## (211) CsCl-type RhY surface
DFT (LDA) results
surface energy per unit area: 1.61 J m⁻²

## tungsten nickel phosphide (WNiP) in P-62m, (11-20) surface plane, no spin
DFT-r2SCAN results
surface energy per unit area: 1.89 J m⁻²

## CsZnTl4 intermetallic in Immm, (011) surface plane
RPBE results
surface energy per unit area: 0.06 J m⁻²

## Ta2Mn3Ir in R-3m, (11-23) surface
DFT-r2SCAN results
surface energy per unit area: 2.47 J m⁻²

## IrAsTe in P213, (201) surface
r²SCAN+rVV10 results
surface energy per unit area: 1.66 J m⁻²

## fresnoite (TiBa2Si2O8), (100) surface plane
DFT-r2SCAN results
surface energy per unit area: 1.11 J m⁻²

## Ba6RhAu3 intermetallic in P21/c, (11-2) surface plane
DFT-r2SCAN results
surface energy per unit area: 0.45 J m⁻²

## mercury zinc telluride (Hg2ZnTe3) in Imm2, (010) surface plane
r²SCAN+rVV10 results
surface energy per unit area: 0.27 J m⁻²

## (130) WIn7Ag8Te8Se8 surface in C2
r²SCAN+rVV10 results
remark: perhaps lowered by a distortion
surface energy per unit area: 0.42 J m⁻²

## Zr2Zn2In intermetallic in P4/mbm, (211) surface plane
DFT-r2SCAN results
remark: perhaps lowered by a distortion
surface energy per unit area: 1.66 J m⁻²

## hafnium thallium nitride (Hf2TlN) in P63/mmc, (10-11) surface plane
DFT-r2SCAN results
surface energy per unit area: 1.43 J m⁻²

## (012) NbZrO4F surface in P2221
DFT-r2SCAN results
surface energy per unit area: 0.81 J m⁻²